Calculated properties

With RPBE//r2SCAN+rVV10, we obtain for the reaction O-H* + InCl3 → O-InCl2* + HCl (first ligand exchange) on hydroxylated ZnO(0001) (wurtzite) with 5.6 μ-OH per nm² (1.08 nm² supercell) (remark: r2SCAN+rVV10 missed its lab check on barriers; the polar slab has an unscreened field; the saddle may be that of another motion) an E_a, measured from an intermediate of 2.08 eV, a transition-state energy relative to the separated reactants of -0.10 eV, a barrier for the reverse step from an intermediate of 0.99 eV and an overall ΔE‡ including the desorption step (greatest rise from any state to any that follows it) of 2.08 eV.
With r2SCAN+rVV10, we obtain for the etch step (*O)3Si(OH) + H2O(g) → (*O)2Si(OH)2 + *OH (H2O breaking the Si-O back bond, with a neighbouring group of the surface as the proton's relay) on amorphous SiO₂ surface with 1.4 free OH/nm² (surface Si with pre-reaction bonds to O of 1.62, 1.64, 1.64 and 1.66 Å, of which the 1.64 Å one breaks, lateral cell area 1.45 nm²) (remark: this method missed its lab check on barriers; a higher saddle may lie on the way; one patch of a glass that a learned potential made; one site of one small amorphous model; other bonds change too; the barrier may be largely the molecule's release from another site; the surface is metastable, as it has a lower form) a ΔE‡ relative to the adsorbed reactants of 2.09 eV, a transition-state energy relative to the separated reactants of 0.99 eV and a reverse activation barrier of 2.05 eV.
With HSE06-D3(BJ)//r2SCAN+rVV10 with a ωB97M-V cluster correction, we obtain for the reaction Si3H8(g) → SiH(SiH3)2* + H* (dissociative adsorption; SiH(SiH3)2 goes to the Ge atom and H to the Sn atom) at the two atoms of one dimer (bare Ge and bare Sn) on otherwise hydrogen-covered germanium (001)-(2×1) surface (2.56 nm² surface cell) (remark: r2SCAN+rVV10 missed its lab check on barriers; a lower path may exist) a forward reaction barrier from the adsorbed state of 1.24 eV, a transition-state energy relative to the separated reactants of 0.47 eV, a barrier for the reverse reaction of 2.39 eV and an E_a,overall (largest energy increase from any state to a later one) of 1.24 eV.
Calculations on the reaction Si-H* + InEt3 → Si-InEt2* + C2H6 (ligand exchange on a hydrogen-ended surface) on H-terminated Si(100)-(2×1) with one H per dimer atom (1.18 nm² supercell) with rev-vdW-DF2//r2SCAN+rVV10 (remark: not checked against measurements) yield a barrier height ΔE‡ referenced to the adsorbed reactant state of 0.83 eV, a transition-state energy relative to the separated reactants of 0.14 eV, a backward activation energy from the adsorbed product complex of 1.77 eV and an overall ΔE‡ including the desorption step (greatest rise from any state to any that follows it) of 0.83 eV.
With rev-vdW-DF2 on r2SCAN+rVV10 geometries, we obtain for the reaction Ge-S + HCl → Ge-Cl + H-S of one molecule with one Ge-S bond in a-GeS₂ (at the bond with the most stable TS found) (remark: barely checked against measurements; a learned potential made the glass; probably about 0.2 eV too low, to judge by coupled cluster on molecules; the molecule may have easier ways to react; the attacked bond doesn't fully break) a ΔE‡ relative to the molecule's lowest minimum beside the bond of 0.04 eV.
Calculations on the etch step (*Ge)(*Si)(*SiH)Ge(OH) + H2O(g) + H2O(g) → (*Ge)(*Si)Ge(OH)2 + *SiH2 + H2O(g) (H2O breaking the Ge-Si dimer bond, with a second H2O as the proton's relay) on Si0.5Ge0.5(100)-(2×1), with one H on each dimer atom (at the Ge that starts bonded to O at 1.81, Si at 2.40, Si at 2.48 and Ge at 2.45 Å, whose 2.48 Å bond breaks, 1.22 nm² cell) with HSE06-D3(BJ)//r2SCAN+rVV10 with a ωB97M-V cluster correction (remark: r2SCAN+rVV10 missed its lab check on barriers; a higher saddle may lie on the way; a lower path may exist; one random arrangement of the alloy; the saddle covers only part of the step) yield a ΔE‡ relative to the adsorbed reactants of 1.61 eV, a transition-state energy relative to the separated reactants of 0.69 eV and a backward barrier from the surface-bound products of 1.46 eV.
Calculations on the etch step *Ga + *NH + HF(g) + NH3(g) → *Ga-F + *NH-H + NH3(g) (HF splitting its H-F bond over Ga and NH, with NH3 as the proton's relay) on GaN(10-10), with one NH2 on each top Ga and one H on each top N (0.99 nm² cell) with HSE06-D3(BJ)//r2SCAN+rVV10 (remark: not checked against measurements; a barrierless path may exist; a higher saddle may lie on the way; other bonds change too; the saddle covers only a later part of the step) yield an energy barrier measured from an intermediate state of 0.62 eV, a transition-state energy relative to the separated reactants of -0.58 eV and an effective activation energy E_a,eff (largest rise from any state to any subsequent state, desorption included) of 1.39 eV.
Calculations on the reaction Sn-O + CH3OH → Sn-OCH3 + H-O of one molecule with one Sn-O bond in a-SnO₂ (single 1.92 Å bond picked for low TS energy, attacked Sn 6-fold coordinated by O, leaving O 2-fold coordinated by Sn, bond angle at that O 140°) with r2SCAN on r2SCAN+rVV10 geometries (remark: barely checked against measurements; a learned potential made the glass; other bonds change too; probably about 0.2 eV too low, to judge by coupled cluster on molecules; the search is unsure in glasses with a metal; includes the molecule's move from another atom, where it may react more easily; the attacked bond doesn't fully break) yield a ΔE‡ relative to the molecule's lowest minimum beside the bond of 0.66 eV.
Calculations on the etch step *Ga + *AsH2 + HF(g) → *Ga-F + AsH3(g) (HF turning AsH2 into AsH3, with its F going to Ga; once the site has reacted with 2 HF) on uncovered In₀.₅Ga₀.₅As (110) crystal face (1.46 nm² surface cell) with rev-vdW-DF2//r2SCAN+rVV10 (remark: not checked against measurements; a higher saddle may lie on the way; the alloy is an ordered stand-in; the saddle covers only a later part of the step) yield a ΔE‡ relative to the adsorbed reactants of 0.51 eV and a transition-state energy relative to the separated reactants of 0.01 eV.
With HSE06-D3(BJ)//r2SCAN+rVV10, we obtain for the reaction O-H* + Ga2Cl6 → O-Ga2Cl5* + HCl (first ligand exchange) on hydroxylated α-Al2O3(0001), with 15.3 bridging OH per nm² (1.37 nm² cell) (remark: r2SCAN+rVV10 missed its lab check on barriers; a barrierless path may exist; a higher saddle may lie on the way) a forward reaction barrier from the adsorbed state of 1.23 eV and a transition-state energy relative to the separated reactants of -1.49 eV.
With HSE06-D3(BJ)//r2SCAN+rVV10, we obtain for the etch step *Ga + *OH + HF(g) + NH3(g) → *Ga-F + H2O(g) + NH3(g) (HF turning OH into H2O, with NH3 as the proton's relay) on hydroxylated (010) surface of β-Ga₂O₃, with terminal and bridging OH at 5.8 and 5.8 nm⁻² respectively (1.37 nm² surface cell) (remark: not checked against measurements; a barrierless path may exist; a better way to the gas may need less; a higher saddle may lie on the way; no saddle was found) an energy barrier measured from the path's initial state of 2.10 eV and an effective activation energy E_a,eff (largest rise from any state to any subsequent state, desorption included) of 2.10 eV.
With r2SCAN+rVV10, we obtain for the etch step CH3F(g) → CH3 (on 1 O) + F (on 1 Hf), with the surface's O-Hf formed, and Hf-O parted (CH3F breaking its C-F bond) on amorphous HfO₂ at zero adsorbate coverage (1.19 nm² surface cell) (remark: not checked against measurements; one patch of a glass that a learned potential made) an intrinsic barrier from the adsorbed state of 1.04 eV, a transition-state energy relative to the separated reactants of -0.02 eV and a reverse activation barrier, E_a,rev of 1.94 eV.
With HSE06-D3(BJ)//r2SCAN+rVV10, we obtain for the ligand transfer F* + AlH(CH3)2 → H* + AlF(CH3)2, which hands H to a top In atom (originally bonded to 3 O and 3 F) on fluorinated (111)-oriented slab of bixbyite In₂O₃ with 3.4 × 10¹⁴ fluorine atoms per cm² (1.78 nm² surface cell) (remark: r2SCAN+rVV10 missed its lab check on barriers; a higher saddle may lie on the way; a lower path may exist; the barrier may be largely the molecule's release from another site; the reagent may bind far more strongly at the surface's O) an intrinsic barrier from the adsorbed state of 1.20 eV and an E_a,overall (largest rise from any state to a later one, incl. desorption) of 2.18 eV.
With HSE06-D3(BJ)//r2SCAN+rVV10, we obtain for the etch step (*Ge)GeF3 + HF(g) → *GeH + GeF4(g) (HF breaking the last Ge-Ge back bond; once the site has reacted with 2 F2) on fluorine-terminated germanium (110) with one Ge-F bond per top-layer atom (1.36 nm² surface cell) (remark: r2SCAN+rVV10 missed its lab check on barriers) a ΔE‡ relative to the adsorbed reactants of 2.23 eV and a transition-state energy relative to the separated reactants of 2.03 eV.
Calculations on the reaction N2H4 → NHNH2* + H* (dissociative adsorption) on InP(110) surface, no adsorbates or surface termination groups (1.47 nm² surface cell) with HSE06-D3(BJ)//r2SCAN+rVV10 (remark: r2SCAN+rVV10 missed its lab check on barriers) yield a forward reaction barrier from the adsorbed state of 1.66 eV, a transition-state energy relative to the separated reactants of 0.31 eV and a barrier for the reverse reaction of 0.92 eV.
With r2SCAN+rVV10, we obtain for the etch step *GeF + HCl(g) → *GeF-Cl + H (on 1 O) (HCl splitting its H-Cl bond) on fluorinated rutile GeO2(110), with 5.6 terminal F and 5.6 bridging F per nm² (1.07 nm² cell) (remark: not checked against measurements; other bonds change too; sensitive to the slab's thickness) a ΔE‡ relative to the adsorbed reactants of 2.62 eV, a transition-state energy relative to the separated reactants of 2.35 eV and a reverse activation barrier of 0.81 eV.
Calculations on the reaction Mg-O + NH3 → Mg-NH2 + H-O of one molecule with one Mg-O bond in a-MgSiO₃ (one Mg–O bond (1.91 Å, chosen for a low saddle-point energy), Mg under attack 5-fold coordinated by O, leaving O shared by 1 Si and 2 Mg at 88° and 170° to the bond) with PBE0-D3(BJ) on r2SCAN+rVV10 geometries (remark: barely checked against measurements; a learned potential made the glass; other bonds change too; probably about 0.2 eV too low, to judge by coupled cluster on molecules; the search is unsure in glasses with a metal; includes the molecule's move from another atom, where it may react more easily; the attacked bond doesn't fully break) yield a ΔE‡ relative to the molecule's lowest minimum beside the bond of 1.18 eV.
With RPBE//r2SCAN+rVV10, we obtain for the reaction AsH3(g) + Cl* → AsH2* + HCl(g) (exchange with a surface group; the molecule's H atom bonds to the surface group's Cl atom, and the rest of the molecule stays on the surface) at a surface Ga atom on otherwise clean 2×2 reconstruction of the GaAs(111)A face (neighbouring As site occupied by H, cell area 1.66 nm²) (remark: not checked against measurements) a forward reaction barrier from the adsorbed state of 1.24 eV, a transition-state energy relative to the separated reactants of 1.19 eV, a backward barrier from the adsorbed products of 0.23 eV and an E_a,overall incl. desorption (largest energy increase from any state to a later one) of 1.24 eV.
Calculations on the reaction NH3(g) + C2H5* → NH2* + C2H6(g) (exchange with a surface group; the molecule's H atom bonds to the surface group's C atom, and the rest of the molecule stays on the surface) at a surface In atom on otherwise clean InN(101̄0) surface (neighbouring N site occupied by H, cell area 1.61 nm²) with HSE06-D3(BJ)//r2SCAN+rVV10 (remark: not checked against measurements; the barrier may be largely the molecule's release from another site) yield a forward reaction barrier from the adsorbed state of 1.63 eV, a transition-state energy relative to the separated reactants of 0.14 eV and a backward barrier from the adsorbed products of 0.41 eV.
With RPBE//r2SCAN+rVV10, we obtain for the reaction H* + H* → H2(g) (recombinative desorption) at neighbouring atoms of two dimers in one row (Si-H and Si-H) on H-covered Si0.25Ge0.75(001)-2×1, strained to the lattice of Si (−3.0%) (2.36 nm² supercell) (remark: r2SCAN+rVV10 missed its lab check on barriers; its electronic state is in doubt; one random arrangement of the alloy) an energy barrier of 2.18 eV and a backward activation energy from the adsorbed product complex of 0.02 eV.
With r2SCAN+rVV10, we obtain for the etch step *TaCl2 + *Cl → TaCl3(g) (the Ta is an adatom, and takes Cl from the terrace) on Ta(110) at a terrace loading of 3.3 Cl/nm² (1.23 nm² surface cell) (remark: not checked against measurements; a higher saddle may lie on the way; other bonds change too) a reaction barrier of 0.59 eV, a backward barrier from the adsorbed product state of 0.39 eV and an E_a,overall (largest rise from any state to a later one, incl. desorption) of 5.50 eV.
With ωB97M-V//r2SCAN+rVV10, we obtain for the ligand transfer F* + SnCl4 → Cl* + SnFCl3, which hands Cl to a top Hf atom (originally bonded to 6 F) on HfF4(100) (1.52 nm² cell) (remark: r2SCAN+rVV10 missed its lab check on barriers; a higher saddle may lie on the way) an intrinsic barrier from the adsorbed state of 0.45 eV, a transition-state energy relative to the separated reactants of -0.35 eV, a backward barrier from the adsorbed product state of 0.09 eV and an E_a,overall (largest rise from any state to a later one, incl. desorption) of 1.37 eV.
Calculations on the ligand transfer F* + BCl3 → Cl* + BFCl2, which hands Cl to a top Al atom (originally bonded to 5 F) on amorphous AlF₃ (1.39 nm² surface cell) with r2SCAN+rVV10 (remark: this method missed its lab check on barriers; one site of one small amorphous model; the barrier may be largely the molecule's release from another site) yield an intrinsic barrier from the adsorbed state of 0.57 eV, a transition-state energy relative to the separated reactants of -0.15 eV, a backward barrier from the adsorbed product state of 0.84 eV and an E_a,overall (largest rise from any state to a later one, incl. desorption) of 0.70 eV.
Calculations on the etch step (*N)2SiF2 + HCl(g) → (*N)SiClF2 + *NH (HCl breaking the Si-N back bond; once the site has reacted with 1 HF; the site also has a dative bond to *NH2) on F/NH-terminated β-Si₃N₄(0001) (6.0 F/nm², 6.0 NH/nm²) (1.50 nm² surface cell) with HSE06-D3(BJ)//r2SCAN+rVV10 with a CCSD(T) cluster correction (remark: r2SCAN+rVV10 missed its lab check on barriers) yield a ΔE‡ relative to the adsorbed reactants of 2.45 eV and a transition-state energy relative to the separated reactants of 2.14 eV.
Calculations on the reaction OH* + H2S → SH* + H2O (surface group's replacement) on hydroxylated (001) surface of anatase TiO₂, bearing 4.7 terminal OH groups per square nanometre (1.28 nm² surface cell) with rev-vdW-DF2//r2SCAN+rVV10 (remark: not checked against measurements) yield a forward reaction barrier from the adsorbed state of 0.82 eV, a transition-state energy relative to the separated reactants of 0.38 eV, a backward barrier from the adsorbed products of 0.23 eV and an E_a,overall incl. desorption (largest energy increase from any state to a later one) of 1.04 eV.
Calculations on the reaction GaCl3(g) + H* → GaCl2* + HCl(g) (exchange with a surface group; the molecule's Cl atom bonds to the surface group's H atom, and the rest of the molecule stays on the surface) at a surface P atom on H-covered GaP(001)-2×2 (one H on each dimer, 1.18 nm² cell) with r2SCAN+rVV10 (remark: not checked against measurements; no saddle was found) yield a barrier height ΔE‡ referenced to the adsorbed reactant state of 2.17 eV.
Calculations on the reaction C5H5* + H* → CpH (ligand's removal by adsorbed hydrogen; following CpH → C5H5* + H*) on clean (111) surface of Al (1.10 nm² surface cell) with RPBE//r2SCAN+rVV10 (remark: not checked against measurements) yield an energy barrier of 0.65 eV, a backward barrier from the adsorbed products of 0.98 eV and an E_a,overall incl. desorption (largest energy increase from any state to a later one) of 0.65 eV.
Calculations on the reaction H(g) + Cl* → HCl(g) (abstraction by a radical) at a surface Si atom on 4H-SiC(0001) with all other sites capped by H (neighbouring Si site occupied by H, cell area 0.98 nm²) with ωB97M-V//r2SCAN+rVV10 (remark: r2SCAN+rVV10 missed its lab check on barriers) yield a forward reaction barrier from the adsorbed state of 0.82 eV, a transition-state energy relative to the separated reactants of 0.85 eV and a backward barrier from the adsorbed products of 0.51 eV.
With r2SCAN on r2SCAN+rVV10 geometries, we obtain for the reaction Si-H + HBr → Si-Br + H2 of one molecule with one Si-H bond in amorphous H₁₂Si₁₀₈ (a-Si:H, 10 at.% H) (reacting bond 1.49 Å long, chosen for a low transition-state energy, attacked atom Si bonded to H (1.49 Å) and three Si (2.32, 2.32, 2.35 Å), leaving atom H bonded to 1 Si) (remark: barely checked against measurements; a learned potential made the glass; other bonds change too; probably about 0.2 eV too low, to judge by coupled cluster on molecules; the highest of 3 saddles; a higher saddle may lie on the way) a ΔE‡ relative to the molecule's lowest minimum beside the bond of 0.19 eV.
With rev-vdW-DF2//r2SCAN+rVV10, we obtain for the etch step PF3(g) → F (on 1 Ni) + PF2 (on 1 O), which forms POF2, where the POF2 is held as an anion (PF3 breaking its P-F bond) on NiO(100) at zero adsorbate coverage (1.38 nm² surface cell) (remark: not checked against measurements; no Hubbard U) an activation barrier relative to the initial state of 0.91 eV, a transition-state energy relative to the separated reactants of 0.05 eV, a reverse reaction barrier with an intermediate as the initial state of 0.45 eV and an E_a,overall (largest rise from any state to a later one) of 0.91 eV.
With rev-vdW-DF2 on r2SCAN+rVV10 geometries, we obtain for the reaction Si-O + H2O → Si-OH + H-O of one molecule with one Si-O bond in a-TiSi₂O₆ (3-bond average, typical sites) (remark: barely checked against measurements; a learned potential made the glass; probably about 0.2 eV too low, to judge by coupled cluster on molecules; the search is unsure in glasses with a metal; at some sites the attacked bond doesn't fully break; at some sites a higher saddle may lie on the way; at some sites it includes the molecule's move from another atom, where it may react more easily) a ΔE‡ relative to the molecule's lowest minimum beside the bond of 1.63 eV.
With HSE06-D3(BJ)//r2SCAN+rVV10, we obtain for the reaction SiH3(NiPr2) → SiH3* + NiPr2* (dissociative adsorption) on bare (1̄11) surface of monoclinic ZrO₂ (1.33 nm² supercell) (remark: r2SCAN+rVV10 missed its lab check on barriers; a barrierless path may exist) a barrier height ΔE‡ referenced to the adsorbed reactant state of 0.54 eV, a transition-state energy relative to the separated reactants of -1.02 eV, an activation energy of the backward reaction of 0.64 eV and an overall ΔE‡ (greatest rise from any state to any that follows it) of 0.54 eV.